[r2SCAN+rVV10] CdGa2SnP4 (I-4): shear modulus G = 43 GPa, Young's modulus = 108 GPa
[r²SCAN] NiMn2N3 (Immm): formation energy per atom = -0.30 eV per atom
[r2SCANh, of the electrons alone, at long wavelengths] BeZnP4 (P212121): birefringence = 0.123, real part of the refractive index = 2.875
[r²SCAN] Pt3O4 (Pm-3n), (210) surface: surface energy γ = 1.68 J/m2
[r²SCAN] BiSn4PTe4 (R3m): formation energy per atom = -0.17 eV per atom
[r2SCAN+rVV10] Pb15TiO17 (Pmm2): crystallographic density Dx = 9.25 g/cm³, energy above the convex hull of competing phases = 5 meV per atom, E_coh = 4.49 eV per atom
[r2SCAN+rVV10] Na2CdGeSe4 (I-4): V/N = 27.7 A^3/atom
[r²SCAN] Ti3Ta4 (P6/mmm): crystallographic density Dx = 11.62 g/cm³, energy above the convex hull of competing phases = 159 meV per atom, E_coh = 6.40 eV per atom, total density of states (TDOS) at EF = 1.08 per eV per atom
[r²SCAN] Mg2TiB6(111) surface (Pbam): surface energy γ = 2.35 J/m2
[r²SCAN] rhombohedral BiAlO3: formation energy per atom = -2.27 eV per atom
[r²SCAN] MnAg2 (Immm): V/N = 16.7 A^3/atom
[HSE06] HgMo2Te2Se2 (P-3m1): calculated band-gap energy = 0.96 eV
[r²SCAN] Cu3Ge18O32 (Pm), (001) surface: surface energy γ = 0.09 J/m2
[r²SCAN] Ni4Zn3Al (I4/mmm): magnetic moment per atom = 0.00 Bohr magnetons per atom
[r²SCAN] CuB4As3S2(001) surface (I-4m2) (remark: may be polar): surface energy γ = 1.39 J/m2
[HSEsol] OsGa2 (Fddd): magnetic moment per atom = 0.00 Bohr magnetons per atom
[PBEsol] Os8Al4Ge3Si6 (Cc): V/N = 14.2 A^3/atom
[r2SCAN+rVV10] Zr3SeS5 (Pnma): calculated band-gap energy = 1.07 eV
[r2SCAN+rVV10] ordered Bi2Se1.5S1.5 (Pmc21): crystallographic density Dx = 7.30 g/cm³, energy above the convex hull of competing phases = 11 meV per atom, E_coh = 3.19 eV per atom
[HSE06] Ag2CuAsS4 (C2): V/N = 21.2 A^3/atom
[r2SCAN+rVV10] CsGd2CuS4(130) surface (Cmcm): surface energy γ = 0.57 J/m2
[r²SCAN] YbFe3NiSb12 (R-3): formation energy per atom = 0.10 eV per atom
[HSE06 with independent particles, at long wavelengths] GdVO4 (I41/amd): Δn(ω→0) (IPA on HSE06 bands) = 0.152, static refractive index (HSE06, independent-particle approximation) = 1.99
[r2SCAN+U] Cs3Mg3TaW3O16 (R3c): formation energy per atom = -2.57 eV per atom